Computed values

crystal; symmetry; case; theory; result; experimental value
ZrTi2O5; Cmc21; -; r²SCAN+U; formation enthalpy -3.36 eV/atom; -
β-stannous selenide; Cmcm; -; vdW-DF3-opt2; formation enthalpy -0.46 eV/atom; formation enthalpy = -94.5 kJ/mol (β, 298 K)
Sr2AgF7; P2_1/c; -; r²SCAN; mean atomic volume 14.4 Å3/atom; -
Al5N4; Cm; -; r²SCAN; net magnetization 0.00 Bohr magnetons per atom; -
YCrCoSi2; P4/nmm; (1 0 2) facet; r²SCAN; workfunction 4.32 eV; -
CdMn2UO6; P1; -; r²SCAN+U+rVV10; mean atomic volume 13.4 Å3/atom; -
Pt2Se; P-4m2; -; r²SCAN+rVV10; "mass per unit volume 13.18 g/cm^3; formation energy with respect to competing phases 105 meV/atom; cohesive energy Ec 5.15 eV/atom; density of states at the Fermi level 0.55 per eV per atom"; -
Mg3Si4(BF4)6F16; C2; -; G₀W₀@r²SCAN; calculated difference between the direct and fundamental G0W0 band gaps without excitonic effects 0.00 eV; -
LaMnHfO5; Pbam; -; r²SCAN+U; "largest local moment 3.34 Bohr magnetons; magnetization 0.00 T; energy gain of the FM state over the most stable alternative spin configuration -45 meV per magnetic atom"; -
Ta2NbCo9; P-3m1; (10-10) facet; r²SCAN; surface energy per unit area 2.76 J/m2; -
strontium oxyorthosilicate; P4/ncc; -; r²SCAN; net magnetization 0.00 Bohr magnetons per atom; -
LaMn3V4O12; Im-3; -; r²SCAN+U; "largest local moment 3.64 Bohr magnetons; magnetization 1.11 T; energy gain of the FM state over the most stable alternative spin configuration 21 meV per magnetic atom"; -